Simulation summary

With r²SCAN, we obtain for the (010) face of Al3Tb6Sb (Pmc2_1) a surface energy of 1.18 J/m².
With r²SCAN+rVV10, we obtain for the (11-1) surface of K2V2S5 (C2/c) a surface energy of 0.22 J/m².